bare amorphous Al2O3, Cl atom (bonded to Al) of intact adsorbed AlCl3, coverage 0.90 per nm² by HSE06 ΔSCF on r2SCAN+rVV10 geometries (remark: its lab check passed, but had no case like this; one small patch, and a learned potential made the glass; partly dissociated, with a bond stretched by over 18%; a bond of the surface opens) => Cl 2p3/2 BE (vs. E_vac of the adsorbate-free surface, one-point calibration to experiment) 204.93 eV
a-HfO2 (6.7 F/nm²), Cl atom (in ClF; bonded to F) of reacted ClF3 (split into ClF2 (on Hf) and F (on Hf)), coverage 0.84 × 10¹⁴ cm⁻² by PBEsol ΔSCF on r2SCAN+rVV10 geometries (remark: its lab check passed, but had no case like this; one small patch, and a learned potential made the glass; the surface is metastable, as it has a lower form; other products may be lower; less sure, as electrons probably drifted into a level that the hole pulls down) => Cl 2p3/2 BE (vs. E_vac of the adsorbate-free surface, one-point calibration to experiment) 206.09 eV